Computed values

- TiNiCu2 in F-43m: PBEsol lowest ω_opt(Γ) (< 0 if imaginary) 152.3 1/cm
- IrCoGa2 in P4/mmm: MACE-MPA-0 (machine-learned potential) lowest ω_opt(Γ) (< 0 if imaginary) 103.5 1/cm